Simulation summary

Q: What does LDA give for TiHf2N2O3 in Amm2?
A: The calculated energy gap is 1.91 eV.

Q: What does r2SCAN give for the (001) surface plane of Nb11W intermetallic in Immm (9.8 Å slab)?
A: The calculated energy gap is 0.00 eV.

Q: What does HISS give for Cu3Au2Sn intermetallic in C2?
A: The calculated energy gap is 0.00 eV.

Q: What does HISS give for the (100) surface of Zr2AuAg in I4/mmm (6.3 Å film)?
A: The calculated energy gap is 0.00 eV.

Task: estimate the HSE06 result for the (001) surface plane of KAgF3 (potassium silver trifluoride) in Pnma (12.0 Å slab).
Answer: calculated energy gap 0.00 eV

Task: estimate the HSE06 result for Rh2NiInC in P4/mmm.
Answer: calculated energy gap 0.00 eV

Task: estimate the SG4 result for the (001) surface of SrCo4Ge6 in I-42m (12.8 Å film).
Answer: calculated energy gap 0.00 eV

Q: What does M06-SX give for Mg2Ba2P2O in I4/mmm?
A: The calculated energy gap is 1.05 eV.

Task: estimate the HSE06 result for chromium tantalum niobium fluoride (Cr2TaNbF12) in I4/mmm.
Answer: calculated energy gap 0.00 eV

Task: estimate the HSE06 result for the (010) surface plane of cadmium zinc oxide (CdZnO2) in Pna21 (10.3 Å slab).
Answer: calculated energy gap 2.08 eV

Q: What does SOGGA11-X give for Rb2InBiBrCl5 in P1?
A: The calculated energy gap is 4.35 eV.

Task: estimate the HISS+SOC result for the (0001) surface plane of tin antimonide (SnSb3) in R-3m (11.0 Å slab).
Answer: calculated energy gap 0.00 eV

Task: estimate the HSE06 result for praseodymium bismuth oxide (Pr2BiO2) in I4/mmm.
Answer: calculated energy gap 0.00 eV

Task: estimate the HSE06 result for the (0001) surface plane of chromium nitride (Cr3N2) in R-3c (9.4 Å slab).
Answer: calculated energy gap 0.00 eV

Q: What does HSEsol give for the (100) surface of RhAsTe in Pca21 (9.2 Å film)?
A: The calculated energy gap is 0.39 eV.

Q: What does r2SCAN give for the (100) Cu2AuSiS4 surface in I-42m (5.4 Å slab)?
A: The calculated energy gap is 0.00 eV.